Calculated properties

HgO (C2/c, No. 15), Ag(Hg) center, 1 in 18 by r2SCAN+D3(BJ) => lattice constant a 6.302 Å, lattice constant b 3.505 Å, lattice constant c 6.539 Å, mean distance from the doped site to its 2 nearest neighbours 2.106 Å, change in volume per atom -1.927 %
GaAs (P4₂/mnm, No. 136) by r2SCAN => lattice constant a 6.923 Å, lattice constant c 4.008 Å
YPd₆Al (P4/mmm, No. 123) by r2SCAN => lattice constant a 4.043 Å, lattice constant c 7.762 Å
L10 CoPt, Zr(Co) center, 1 in 16 by PBEsol => lattice constant a 2.673 Å, lattice constant c 3.707 Å, mean distance from the doped site to its 12 nearest neighbours 2.724 Å, change in volume per atom 2.242 %
V₂Ru₃ (I4/mmm, No. 139) by r2SCAN => lattice constant a 2.982 Å, lattice constant c 15.26 Å
RbBaRhF6 (F-43m) by r2SCAN => lattice constant a 8.253 Å
Ag₇Cu (P4/mmm, No. 123) by r2SCAN => lattice constant a 2.874 Å, lattice constant c 16.04 Å, density 10.26 g/cm³, mean distance to the nearest neighbour 2.803 Å, shortest distance between two atoms 2.684 Å
CaV2O5 (P21/m), Ba substituting for Ca, 1 in 4 by r2SCAN => lattice constant a 4.959 Å, lattice constant b 3.658 Å, lattice constant c 11.27 Å, mean distance from the doped site to its 8 nearest neighbours 2.694 Å, change in volume per atom 2.685 %
AgScInAl (Pmmm, No. 47) by r2SCAN => lattice constant a 4.244 Å, lattice constant b 4.250 Å, lattice constant c 4.286 Å, density 6.328 g/cm³, mean distance to the nearest neighbour 3.003 Å, mean distance from In to its 12 nearest neighbours 3.012 Å
TiV (P4/nmm, No. 129), Nb(Ti) center, 1 in 16 by r2SCAN => lattice constant a 3.068 Å, lattice constant c 6.487 Å, change in volume per atom 0.091 %
Na₂HgSe₂ (I4/mmm, No. 139) by HSE06 => lattice constant a 4.263 Å, lattice constant c 16.52 Å, density 4.474 g/cm³, mean distance to the nearest neighbour 2.673 Å, shortest distance between two atoms 2.434 Å
ordered Mg₀.₂₅Cd₀.₂₅Hg₀.₅Te (R3m, No. 160) by HSE06 => lattice constant a 4.630 Å, lattice constant c 45.18 Å, density 6.226 g/cm³, mean distance to the nearest neighbour 2.825 Å, shortest distance between two atoms 2.804 Å
CdGeO3 perovskite (Pnma), Si substituting for Ge, 1 in 8 by r2SCAN => lattice constant a 5.252 Å, lattice constant b 7.411 Å, lattice constant c 5.205 Å, mean distance from the doped site to its 6 nearest neighbours 1.834 Å, change in volume per atom -1.337 %
L10 VIr, As(V) center, 1 in 16 by r2SCAN => lattice constant a 2.741 Å, lattice constant c 3.649 Å, mean distance from the doped site to its 12 nearest neighbours 2.738 Å, change in volume per atom 0.494 %
CuCo₂Ge₂ (P2/c, No. 13), Al(Co) center (11-fold site), 1 in 12 by r2SCAN => lattice constant a 3.851 Å, lattice constant b 6.665 Å, lattice constant c 4.981 Å, mean distance from the doped site to its 11 nearest neighbours 2.542 Å, change in volume per atom 1.616 %
MnGa₄ (R-3m, No. 166), Ge(Mn) center, 1 in 6 by PBEsol => lattice constant a 7.943 Å, lattice constant c 4.798 Å, mean distance from the doped site to its 8 nearest neighbours 2.659 Å, change in volume per atom 3.571 %
ordered ZnIn₁.₅Al₀.₅O₄ (R-3m, No. 166), Cd(In) center, 1 in 6 by r2SCAN => lattice constant a 6.196 Å, lattice constant c 15.07 Å, mean distance from the doped site to its 6 nearest neighbours 2.221 Å, change in volume per atom 0.288 %
ZrTi3Se8, sheet by r2SCAN => lattice constant a 7.267 Å, height between the outermost atoms 3.074 Å
MnTiVSe₄ (P1, No. 1) by HSE06 => lattice constant a 3.649 Å, lattice constant b 6.378 Å, lattice constant c 7.132 Å
Hg4ZnSeTe4 (I-4) by r2SCAN => lattice constant a 10.11 Å, lattice constant c 6.410 Å
Au₂Cu (I4/mmm, No. 139), Hg(Au) center, 1 in 18 by r2SCAN => lattice constant a 2.952 Å, lattice constant c 10.78 Å, mean distance from the doped site to its 12 nearest neighbours 2.874 Å, change in volume per atom 0.660 %
Rh7Ga (Fm-3m), Si substituting for Ga, 1 in 4 by r2SCAN => lattice constant a 7.587 Å, mean distance from the doped site to its 12 nearest neighbours 2.656 Å, change in volume per atom -0.407 %
Pt (Fm-3m, No. 225), Mg(Pt) center, 1 in 27 by r2SCAN => lattice constant a 3.938 Å, mean distance from the doped site to its 12 nearest neighbours 2.756 Å, change in volume per atom -0.176 %
vacancy-ordered layered perovskite Cs₃Bi₂Br₉, Cl(Br) center (next to 1 Bi), 1 in 18 by r2SCAN => lattice constant a 8.004 Å, lattice constant c 10.00 Å, mean distance from the doped site to its nearest neighbour 2.581 Å, change in volume per atom -0.148 %
NiAgCu₂Al₆ (P3m1, No. 156), Au(Ni) center, 1 in 4 by r2SCAN => lattice constant a 4.171 Å, lattice constant c 10.13 Å, mean distance from the doped site to its 11 nearest neighbours 2.724 Å, change in volume per atom 1.947 %
α-TiAu, Zr(Au) center, 25% Zr by r2SCAN => lattice constant a 3.264 Å, lattice constant c 6.567 Å, mean distance from the doped site to its 14 nearest neighbours 3.058 Å, change in volume per atom 3.937 %
ordered ZrW₀.₅Mo₀.₅C₂ (P2/m, No. 10) by r2SCAN => lattice constant a 5.521 Å, lattice constant b 3.187 Å, lattice constant c 5.541 Å
Fr2SiCl6 (Fm-3m), S substituting for Cl, 1 in 24 by r2SCAN => lattice constant a 10.48 Å, mean distance from the doped site to its nearest neighbour 2.195 Å, change in volume per atom 0.305 %
ScVO4 (C2/c), Hf substituting for Sc, 1 in 4 by r2SCAN => lattice constant a 6.890 Å, lattice constant b 10.57 Å, lattice constant c 4.871 Å, mean distance from the doped site to its 8 nearest neighbours 2.183 Å, change in volume per atom -0.317 %
PtSnV₂Se₈ (C2/m, No. 12) by rVV10 => lattice constant a 13.18 Å, lattice constant b 7.371 Å, lattice constant c 5.679 Å, density 6.308 g/cm³, mean distance to the nearest neighbour 2.577 Å, β of the conventional cell 90.00 °
ZrSSe (P2/m, No. 10) by HSE06+D3 => lattice constant a 6.186 Å, lattice constant b 3.718 Å, lattice constant c 6.428 Å, density 4.545 g/cm³, mean distance to the nearest neighbour 2.598 Å, β of the conventional cell 91.22 °
TaNb2Mo2Si10 (Fmmm) by r2SCAN => lattice constant a 4.597 Å, lattice constant b 8.020 Å, lattice constant c 22.94 Å